HSE06 gives Si2Te3 [#162] (applied [1-100]–[11-20] shear of +0.75%) a calculated bandgap of 0.00 eV. Experiment gives unstrained Si2Te3 (hexagonal, P-31c) a band gap of 1.89 eV.

WC predicts that TaWMo4RuIr [#25] has a calculated bandgap of 0.00 eV.

r²SCAN gives L12 TiPd3 (ε_biax = +2.4% in the (111) plane, all other strains zero) a calculated bandgap of 0.00 eV.

LDA predicts that ScBr2I [#12] has a calculated bandgap of 2.39 eV.

HSEsol predicts that NaK5P2 [#156] has a calculated bandgap of 0.78 eV.

HSE06 predicts that La2Au6Al [P-3m1] (+1.6% uniaxial strain along [0001], other dimensions held) has a calculated bandgap of 0.00 eV.

HSE06 predicts that RhCo3Ni2Ga6 [#139] ((110) in-plane biaxial strain of -3%) has a calculated bandgap of 0.00 eV.

HSE06 predicts that Zr3V3Ir2 [#25] has a calculated bandgap of 0.00 eV.

PBEsol gives CaPdO3 [#186] a calculated bandgap of 1.48 eV.

HSE06 predicts that K2NiCl5 [#107] has a calculated bandgap of 1.68 eV.

r²SCAN gives PrVO3 [Pm-3m] a calculated bandgap of 0.00 eV.

PBEsol predicts that Sc3Ga2Al3P8 [Cmm2] (+1.6% biaxial strain in the (001) plane, other dimensions held) has a calculated bandgap of 0.81 eV.